{"formula": "amorphous InGaZnO4 of low density (4.75 g/cm³)", "case": "O atom (bonded to 1 Ga and 2 Zn at 1.80 to 1.89 Å), defect-free, quenched sample 8", "xc": "r2SCAN with semicore states", "remark": "such values missed their lab check; a learned potential made the glass", "nuclear quadrupole coupling constant C_Q of ¹⁷O [MHz]": 3.65}